Calculated properties

(101)-oriented alpha-cristobalite SiO2 with 4.9 Q3 Si-OH surface sites per nm², band of the antisymmetric N-H stretch of NH2 bonded to Hf (one mode per cell) at the reacting site after the step O-HfI3* + NH3 → O-HfI2(NH2)* + HI (earlier: HfI4 binds at O-H and loses I as HI), cell covering 1.6 square nanometres by rev-vdW-DF2 (remark: the product may have lower forms) => ⟨d⟩ of the stretching bonds 1.024 angstrom